Simulation summary

DFT-PBEsol predicts that tetragonal Ga3As2Sb (I-4m2) has a Hill shear modulus of 36.94 GPa, a VRH Young's modulus of 92.30 GPa, an elastic stiffness coefficient c11 of 117.1 GPa, an elastic stiffness coefficient c12 of 23.64 GPa, an elastic stiffness coefficient c13 of 43.83 GPa and an elastic stiffness coefficient c33 of 95.37 GPa.